crystal & case & method & remark & result \\
\hline
the aqueous oxidation of the Si-Si bond of Si(OH)F-Si on an edge of a ten-atom cage cut from silicon and capped with H, as on a (100) face (a cluster model of silicon) by H2O2 with HCl & 3 further explicit waters, etchant at 1 mol/L, its parts already together, multistep oxidation & PBE0-D3(BJ)/SMD//B3LYP-D4 & this method missed its lab check & effective activation Gibbs energy at 25 °C (maximum rise above the lowest preceding minimum, reactants included) 64.9 kJ/mol; log10(k$_{Eyring}$/s⁻¹) per bond at 25 °C with 1 mol/L pre-associated etchant 1.4 \\
Zr–O bond cleavage in Zr(OH)$_{3}$-OZr(OH)$_{3}$ (a cluster model of ZrO$_{2}$) by H$_{3}$PO$_{4}$ in aqueous solution & microsolvated by 6 extra waters, 1 mol/L etchant, metal binds the entering ligand first & ωB97M-V/SMD//B3LYP-D4 & this method missed its lab check; the metal has fewer neighbors than in many solids, so may react far more easily than its film; the metal may hold too few waters; ωB97M-V's barriers on metals are below measured ones; forms with a further bridge, which can be much lower, were left out & largest free energy barrier at 25 °C measured from the reactants or any preceding on- or off-pathway minimum 61.7 kJ/mol; log10 of the per-bond transition state theory rate in s⁻¹ at 25 °C in 1 M etchant 2.0 \\
solution-phase Si–Cl scission by HF (halogen-etched silicon model cluster Si(SiH$_{3}$)$_{3}$–Cl, water as solvent) & no further explicit waters, etchant at 1 mol/L, direct path with no adduct & ωB97M-V/C-PCM//B3LYP-D4 & this method missed its lab check & effective activation Gibbs energy at 25 °C (maximum rise above the lowest preceding minimum, reactants included) 151.8 kJ/mol; log10 of the per-bond transition state theory rate in s⁻¹ at 25 °C in 1 M etchant -13.8 \\
the aqueous oxidation of the Si-H bond of Si(SiH3)F2-H (a cluster model of silicon) by H2SO5 & 3 further explicit waters, etchant at 1 mol/L, its parts already together, multistep oxidation & r2SCAN-D4/SMD//B3LYP-D4 & this method missed its lab check & effective activation Gibbs energy at 25 °C (maximum rise above the lowest preceding minimum, reactants included) 53.8 kJ/mol; log10(k$_{Eyring}$/s⁻¹) per bond at 25 °C with 1 mol/L pre-associated etchant 3.4 \\
attack by H$_{2}$O$_{2}$, with retention of its O–O bond, that ruptures the Ga–O bond of a GaCl$_{2}$(H$_{2}$O)-OGa(OH)$_{2}$(H$_{2}$O) cluster representing Ga$_{2}$O$_{3}$ in aqueous medium & microsolvated by 3 extra waters, 1 mol/L etchant, metal binds the entering ligand first & PBE0-D3(BJ)/SMD//B3LYP-D4 & this method missed its lab check; the metal has fewer neighbors than in many solids, so may react far more easily than its film; the metal may hold too few waters; ωB97M-V's barriers on metals are below measured ones; forms with a further bridge, which can be much lower, were left out & effective activation Gibbs energy at 25 °C (maximum rise above the lowest preceding minimum, reactants included) 47.7 kJ/mol; log10 of the per-bond transition state theory rate in s⁻¹ at 25 °C in 1 M etchant 4.4 \\
aqueous Si–N cleavage in a silicon nitride cluster model (ring Si(NH$_{2}$)$_{2}$NH(SiH$_{2}$NH)$_{3}$, site Si(NH$_{2}$)$_{2}$-NH, etching species HF$_{2}$⁻) & 3 additional explicit H₂O, etchant at 1 mol L⁻¹, associative reaction path & ωB97M-V/SMD//B3LYP-D4 & this method missed its lab check; probably overstates the barrier, as another protonated group would leave first; ωB97M-V's Si-N barriers are far below those from measured etch rates & effective activation Gibbs energy at 25 °C (maximum rise above the lowest preceding minimum, reactants included) 64.2 kJ/mol; log10 of the per-bond transition state theory rate in s⁻¹ at 25 °C in 1 M etchant 1.5; log10 of the dilute-limit bimolecular TST rate constant per bond in M⁻¹ s⁻¹ at 25 °C 5.8 \\
the aqueous cleavage of the Si-N bond of Si(NH2)(OH)2-NHSiH3 (a cluster model of silicon nitride) by OH⁻ with N(CH3)4⁺ & 3 further explicit waters, etchant at 1 mol/L, its parts already together, associative path & ωB97M-V/SMD//B3LYP-D4 & this method missed its lab check; probably overstates the barrier, as another protonated group would leave first; ωB97M-V's Si-N barriers are far below those from measured etch rates & effective activation Gibbs energy at 25 °C (maximum rise above the lowest preceding minimum, reactants included) 64.5 kJ/mol; log10(k$_{Eyring}$/s⁻¹) per bond at 25 °C with 1 mol/L pre-associated etchant 1.5 \\
the aqueous oxidation of the Si-Si bond of SiH2-Si on an edge of a ten-atom cage cut from silicon and capped with H, as on a (100) face (a cluster model of silicon) by H2O2 with HF & 3 further explicit waters, etchant at 1 mol/L, its parts already together, one-step oxidation & r2SCAN-D4/SMD//B3LYP-D4 & this method missed its lab check & effective activation Gibbs energy at 25 °C (maximum rise above the lowest preceding minimum, reactants included) 82.9 kJ/mol; log10(k$_{Eyring}$/s⁻¹) per bond at 25 °C with 1 mol/L pre-associated etchant -1.7 \\
Si–O bond cleavage in Si(OH)$_{2}$F-OSi(OH)$_{3}$ (a cluster model of SiO$_{2}$) by H$_{3}$PO$_{4}$ in aqueous solution & 1 M etchant, no further explicit water, associative path & ωB97M-V/SMD//B3LYP-D4 & this method missed its lab check & effective activation Gibbs energy at 25 °C (maximum rise above the lowest preceding minimum, reactants included) 61.0 kJ/mol; log10 of the per-bond transition state theory rate in s⁻¹ at 25 °C in 1 M etchant 2.1; log10 of the dilute-limit bimolecular TST rate constant per bond in M⁻¹ s⁻¹ at 25 °C 2.1 \\
the aqueous oxidation of the Si-Si bond of Si(OH)2-Si on an edge of a ten-atom cage cut from silicon and capped with H, as on a (100) face (a cluster model of silicon) by H2SO5 & 3 further explicit waters, etchant at 1 mol/L, its parts already together, multistep oxidation & PBE0-D3(BJ)/SMD//B3LYP-D4 & this method missed its lab check & effective activation Gibbs energy at 25 °C (maximum rise above the lowest preceding minimum, reactants included) 71.7 kJ/mol; log10(k$_{Eyring}$/s⁻¹) per bond at 25 °C with 1 mol/L pre-associated etchant 0.2 \\
Sn–N bond scission by HCl(aq) in the SnF$_{3}$-NHSn(OH)$_{3}$ cluster model of an oxidized Sn nitride surface & with 3 extra waters treated explicitly, 1 mol L⁻¹ preassembled etchant, metal first coordinates the incoming group & r2SCAN-D4/SMD//B3LYP-D4 & this method missed its lab check; rough, as its top isn't a saddle; the metal has fewer neighbors than in many solids, so may react far more easily than its film; the metal may hold too few waters; ωB97M-V's barriers on metals are below measured ones; forms with a further bridge, which can be much lower, were left out & effective activation Gibbs energy at 25 °C (maximum rise above the lowest preceding minimum, reactants included) 98.8 kJ/mol; log10(k$_{Eyring}$/s⁻¹) per bond at 25 °C with 1 mol/L pre-associated etchant -4.5 \\
the aqueous cleavage of the Si-Ge bond of Si(GeH3)(OH)2-GeH3 (a cluster model of SiGe) by water & 2 further explicit waters, in pure water, an alternative to the lowest path found, direct path with no adduct & ωB97M-V/C-PCM//B3LYP-D4 & this method missed its lab check; ωB97M-V's barriers for Ge and SiGe are far above those from measured etch rates & effective activation Gibbs energy at 25 °C (maximum rise above the lowest preceding minimum, reactants included) 89.3 kJ/mol \\
cleavage by aqueous HF of the Si–N bond of SiF$_{2}$-NH in cyclic SiF$_{2}$NH(SiH$_{2}$NH)$_{3}$, a cluster model for silicon nitride & explicit solvation by 3 further H2O, 1 mol dm⁻³ etchant, associative mechanism as an alternative to the lowest route found & ωB97M-V/C-PCM//B3LYP-D4 & this method missed its lab check; ωB97M-V's Si-N barriers are far below those from measured etch rates & effective activation Gibbs energy at 25 °C (maximum rise above the lowest preceding minimum, reactants included) 47.4 kJ/mol \\
the aqueous oxidation of the Si-H bond of Si(OSiH3)2(SiH3)-H (a cluster model of silicon's native oxide) by H2SO5 & 3 further explicit waters, etchant at 1 mol/L, its parts already together, multistep oxidation & LC-ωPBE-D3(BJ)/SMD//B3LYP-D4 & this method missed its lab check & effective activation Gibbs energy at 25 °C (maximum rise above the lowest preceding minimum, reactants included) 129.1 kJ/mol; log10(k$_{Eyring}$/s⁻¹) per bond at 25 °C with 1 mol/L pre-associated etchant -9.8 \\
Ge–Se bond oxidation in GeH$_{2}$(OH)-SeGeH$_{3}$ (GeSe cluster model) by aqueous H$_{2}$O$_{2}$ & 3 further explicit waters, etchant at 1 mol/L, a second alternative to the lowest path found, multistep oxidation & LC-ωPBE-D3(BJ)/SMD//B3LYP-D4 & this method missed its lab check & effective activation Gibbs energy at 25 °C (maximum rise above the lowest preceding minimum, reactants included) 171.6 kJ/mol \\
H$_{3}$O⁺-assisted cleavage of the Ge–Si bond by HF in water for the Ge(OH)$_{3}$-SiH$_{3}$ cluster model of SiGe & 1 M pre-complexed etchant, +3 explicit H2O, associative route, alternative to the lowest route found & r2SCAN-D4/SMD//B3LYP-D4 & this method missed its lab check; ωB97M-V's barriers for Ge and SiGe are far above those from measured etch rates & effective activation Gibbs energy at 25 °C (maximum rise above the lowest preceding minimum, reactants included) 190.7 kJ/mol \\
Sc–O bond cleavage in Sc(OH)$_{2}$(H$_{2}$O)-OSc(OH)$_{2}$(H$_{2}$O) (a cluster model of Sc$_{2}$O$_{3}$) by HF in aqueous solution & microsolvated by 3 extra waters, 1 mol/L etchant, metal binds the entering ligand first & PBE0-D3(BJ)/SMD//B3LYP-D4 & this method missed its lab check; the metal has fewer neighbors than in many solids, so may react far more easily than its film; the metal may hold too few waters; ωB97M-V's barriers on metals are below measured ones; forms with a further bridge, which can be much lower, were left out & effective activation Gibbs energy at 25 °C (maximum rise above the lowest preceding minimum, reactants included) 33.0 kJ/mol; log10 of the per-bond transition state theory rate in s⁻¹ at 25 °C in 1 M etchant 7.0 \\
the aqueous cleavage of the Si-O bond of Si(OSi(OH)3)F2-OSi(OH)3 (a cluster model of SiO2) by acid hydrolysis with H3O⁺ & 3 further explicit waters, etchant at 1 mol/L, associative path & r2SCAN-D4/SMD//B3LYP-D4 & this method missed its lab check; probably too high, as the hydronium must stay beside the bond & effective activation Gibbs energy at 25 °C (maximum rise above the lowest preceding minimum, reactants included) 71.3 kJ/mol; log10 of the per-bond transition state theory rate in s⁻¹ at 25 °C in 1 M etchant 0.3 \\
rupture of the Si–N linkage of Si(NH$_{2}$)(OH)$_{2}$-NH$_{2}$, a molecular model of silicon nitride, by HF together with H$_{3}$PO$_{4}$ in aqueous medium & with 3 extra water molecules treated explicitly, 1 mol L⁻¹ preassembled etchant, via an associative pathway & r2SCAN-D4/SMD//B3LYP-D4 & this method missed its lab check; ωB97M-V's Si-N barriers are far below those from measured etch rates & effective activation Gibbs energy at 25 °C (maximum rise above the lowest preceding minimum, reactants included) 56.5 kJ/mol; log10(k$_{Eyring}$/s⁻¹) per bond at 25 °C with 1 mol/L pre-associated etchant 2.9 \\
hydrolytic splitting of the Ge–Ge bond of the Ge model cluster GeH(GeH$_{3}$)$_{2}$-GeH$_{3}$ in water with the help of H$_{3}$PO$_{4}$ & microsolvated by 3 additional H2O, c(etchant) = 1 mol/L, direct path without an adduct & r2SCAN-D4/SMD//B3LYP-D4 & this method missed its lab check; rough, as its top isn't a saddle; ωB97M-V's barriers for Ge and SiGe are far above those from measured etch rates & effective activation Gibbs energy at 25 °C (maximum rise above the lowest preceding minimum, reactants included) 186.1 kJ/mol; log10 of the per-bond transition state theory rate in s⁻¹ at 25 °C in 1 M etchant -19.8 \\
the aqueous cleavage of the Ga-P bond of Ga(OH)2(H2O)-PH2 (a cluster model of GaP) by H3PO4 & 1 further explicit water, etchant at 1 mol/L, a path on which the metal first binds the new group & r2SCAN-D4/SMD//B3LYP-D4 & this method missed its lab check; the metal has fewer neighbors than in many solids, so may react far more easily than its film; the metal may hold too few waters; ωB97M-V's barriers on metals are below measured ones & effective activation Gibbs energy at 25 °C (maximum rise above the lowest preceding minimum, reactants included) 45.5 kJ/mol; log10 of the per-bond transition state theory rate in s⁻¹ at 25 °C in 1 M etchant 4.8 \\
aqueous cleavage of the Si-O bond of SiF-O at a corner of the prism Si6O9, on the edge between its two triangles, whose other corners bear H (a cluster model of SiO2) by water & 3 additional explicit water molecules, pure water, associative pathway, not the lowest one found & ωB97M-V/C-PCM//B3LYP-D4 & this method missed its lab check & effective activation Gibbs energy at 25 °C (maximum rise above the lowest preceding minimum, reactants included) 69.1 kJ/mol \\
neutral aqueous hydrolysis of Al(NH$_{2}$)$_{2}$(NH$_{3}$)–NHAl(NH$_{2}$)$_{2}$(NH$_{3}$) (a cluster mimicking AlN) at the Al–N bond & extra explicit H2O: 3, medium: pure water, reaction: hydrolysis & ωB97M-V/SMD//B3LYP-D4 & this method missed its lab check; the metal has fewer neighbors than in many solids, so may react far more easily than its film; the metal may hold too few waters; ωB97M-V's barriers on metals are below measured ones; forms with a further bridge, which can be much lower, were left out & effective activation Gibbs energy at 25 °C (maximum rise above the lowest preceding minimum, reactants included) 33.1 kJ/mol; common logarithm of the transition-state theory (TST) rate per bond per second in pure water at 25 °C 7.0 \\
wet-etch step in which liquid water breaks the Si-C bond of Si(OH)$_{3}$-CH$_{2}$SiH$_{3}$ (cluster model for SiC or SiCO) & 6 further explicit waters, in pure water, an alternative to the lowest path found, dissociative path & LC-ωPBE-D3(BJ)/SMD//B3LYP-D4 & this method missed its lab check; rough, as a constrained structure stands in for a saddle & effective activation Gibbs energy at 25 °C (maximum rise above the lowest preceding minimum, reactants included) 187.5 kJ/mol \\
the aqueous cleavage of the Zr-O bond of Zr(OH)3-OZr(OH)3 (a cluster model of ZrO2) by HF2⁻ & 2 further explicit waters, etchant at 1 mol/L, a path on which the metal first binds the new group & LC-ωPBE-D3(BJ)/SMD//B3LYP-D4 & this method missed its lab check; the metal has fewer neighbors than in many solids, so may react far more easily than its film; the metal may hold too few waters; ωB97M-V's barriers on metals are below measured ones; forms with a further bridge, which can be much lower, were left out & effective activation Gibbs energy at 25 °C (maximum rise above the lowest preceding minimum, reactants included) 60.4 kJ/mol; log10 of the per-bond transition state theory rate in s⁻¹ at 25 °C in 1 M etchant 2.2 \\
aqueous cleavage of the Si-O bond of Si(OH)F2-OH by F⁻ with NH4⁺ & 1 M pre-complexed etchant, +3 explicit H2O, associative route, alternative to the lowest route found & r2SCAN-D4/SMD//B3LYP-D4 & this method missed its lab check & effective activation Gibbs energy at 25 °C (maximum rise above the lowest preceding minimum, reactants included) 55.1 kJ/mol \\
rupture of the Ga–O linkage in [Ga(OH)$_{3}$-OSi(OH)$_{3}$]⁻, a cluster model of gallium silicate, on reaction with OH⁻ under aqueous conditions & extra explicit H2O: 3, etchant: 1 mol/L, reaction type: hydrolysis & ωB97M-V/C-PCM//B3LYP-D4 & this method missed its lab check; continuum solvation is poor at so high a charge; the metal has fewer neighbors than in many solids, so may react far more easily than its film; the metal may hold too few waters; ωB97M-V's barriers on metals are below measured ones; forms with a further bridge, which can be much lower, were left out & effective activation Gibbs energy at 25 °C (maximum rise above the lowest preceding minimum, reactants included) 33.3 kJ/mol; log10 of the per-bond transition state theory rate in s⁻¹ at 25 °C in 1 M etchant 7.0 \\
the aqueous cleavage of the Si-Ge bond of Si(OH)F2-GeH3 (a cluster model of SiGe) by water & 3 further explicit waters, in pure water, associative path & r2SCAN-D4/SMD//B3LYP-D4 & this method missed its lab check; ωB97M-V's barriers for Ge and SiGe are far above those from measured etch rates & effective activation Gibbs energy at 25 °C (maximum rise above the lowest preceding minimum, reactants included) 58.0 kJ/mol; common logarithm of the transition-state theory (TST) rate per bond per second in pure water at 25 °C 2.6 \\
the aqueous cleavage of the Al-Sb bond of AlCl2(H2O)-SbH2 (a cluster model of AlSb) by acid hydrolysis with H3O⁺ & 3 further explicit waters, etchant at 1 mol/L, an alternative to the lowest path found, hydrolysis & r2SCAN-D4/SMD//B3LYP-D4 & this method missed its lab check; the metal has fewer neighbors than in many solids, so may react far more easily than its film; the metal may hold too few waters; ωB97M-V's barriers on metals are below measured ones & effective activation Gibbs energy at 25 °C (maximum rise above the lowest preceding minimum, reactants included) 39.2 kJ/mol \\
silicon-germanium bond oxidation by an aqueous etchant of H$_{2}$O$_{2}$ plus NH$_{3}$ in the SiH(GeH$_{3}$)(OH)-GeH$_{3}$ cluster used to model SiGe & 3 additional explicit water molecules, 1 M preassociated etchant, stepwise oxidation & ωB97M-V/C-PCM//B3LYP-D4 & this method missed its lab check; ωB97M-V's barriers for Ge and SiGe are far above those from measured etch rates & effective activation Gibbs energy at 25 °C (maximum rise above the lowest preceding minimum, reactants included) 49.1 kJ/mol; log10(k$_{Eyring}$/s⁻¹) per bond at 25 °C with 1 mol/L pre-associated etchant 4.2 \\
the aqueous cleavage of the Al-P bond of AlCl2(H2O)-PH2 (a cluster model of AlP) by H3PO4 & 3 further explicit waters, etchant at 1 mol/L, an alternative to the lowest path found, a path on which the metal first binds the new group & r2SCAN-D4/SMD//B3LYP-D4 & this method missed its lab check; rough, as a constrained structure stands in for a saddle; the metal has fewer neighbors than in many solids, so may react far more easily than its film; the metal may hold too few waters; ωB97M-V's barriers on metals are below measured ones & effective activation Gibbs energy at 25 °C (maximum rise above the lowest preceding minimum, reactants included) 47.5 kJ/mol \\
aqueous reaction in which H$_{2}$O$_{2}$ combined with HCl oxidizes the silicon–silicon bond of SiH$_{2}$(OH)-SiH$_{3}$ (a molecular model of silicon) & 3 additional explicit water molecules, 1 M preassociated etchant, stepwise oxidation & r2SCAN-D4/SMD//B3LYP-D4 & this method missed its lab check & effective activation Gibbs energy at 25 °C (maximum rise above the lowest preceding minimum, reactants included) 49.8 kJ/mol; log10(k$_{Eyring}$/s⁻¹) per bond at 25 °C with 1 mol/L pre-associated etchant 4.1 \\